Crystal & Symmetry & System & experiment & Functional & Remark & Result \\
\hline
Ca2TiSnO6 & P4/mmm, No. 123 & pressure: 3 GPa & - & DFT-PBE & - & harmonic mean of the directional hole effective masses 1.189 mₑ \\
open-framework Si (Si24) & - & +3% biaxial (100) strain at constant perpendicular cell length & unstrained Si (Fd-3m): hole mass = 0.56 m_e (single value) & GFN1-xTB (tight binding) & - & harmonic mean of the directional hole effective masses 0.464 mₑ; strain energy 20.70 meV atom⁻¹; average in-plane stress (σ_xx + σ_yy)/2 (tensile > 0) 4.137 GPa \\
KAgB2H8 & P3m1 & - & - & DFT-PBEsol & - & harmonic mean of the directional hole effective masses 0.805 mₑ \\
MgGeHf2O6 & R3, No. 146 & - & - & rev-vdW-DF2 & - & harmonic mean of the directional hole effective masses 5.186 mₑ \\
SiSSe & P3m1 & on the lattice of GeSSe & - & r2SCAN+rVV10 & - & harmonic mean of the directional hole effective masses 0.583 mₑ \\
InGa2AlO6 & R3, No. 146 & (0001) biaxial strain, ε = +1% & - & DFT-PBE & doubtful & harmonic mean of the directional hole effective masses 1.566 mₑ \\
NaLiTaNbO6 & R3, No. 146 & - & - & DFT (LDA) & - & harmonic mean of the directional hole effective masses 2.250 mₑ; VRH shear modulus G 75.76 GPa; modulus of elasticity (Hill average) 188.6 GPa; C11 224.0 GPa; C12 57.04 GPa \\
GeSi3O8 & C2, No. 5 & uniaxial strain ∥ [010]: -1.5% & - & GLLB-SC & - & harmonic mean of the directional hole effective masses 2.842 mₑ \\
Mg3Al2N4 & C2/c & - & - & DFT (LDA) & doubtful & harmonic mean of the directional hole effective masses 0.784 mₑ \\
Pb2HfTiO6 & Fm-3m & +2% biaxial strain in the (001) plane & - & DFT (LDA) & - & harmonic mean of the directional hole effective masses 0.405 mₑ; strain energy 11.33 meV atom⁻¹; average in-plane stress (σ_xx + σ_yy)/2 (tensile > 0) 7.226 GPa \\
BaSrTi2O6 & R3m, No. 160 & - & - & PBEsol+U & doubtful & harmonic mean of the directional hole effective masses 1.308 mₑ \\
Sn2ZnO3 & Cmm2, No. 35 & - & - & PBE+D3 & - & harmonic mean of the directional hole effective masses 0.387 mₑ \\
SrAl2HfO6 & R32, No. 155 & - & - & DFT-r2SCAN & doubtful & harmonic mean of the directional hole effective masses 1.929 mₑ \\
HfSi5C6 & R3, No. 146 & - & - & GFN1-xTB (tight binding) & - & harmonic mean of the directional hole effective masses 2.950 mₑ \\
antifluorite Li2Te & Fm-3m & - & - & DFT-PBEsol & - & harmonic mean of the directional hole effective masses 0.460 mₑ \\
CsCdBr3 & P63/mmc, No. 194 & - & - & PBE+D3(BJ) & doubtful & harmonic mean of the directional hole effective masses 0.989 mₑ \\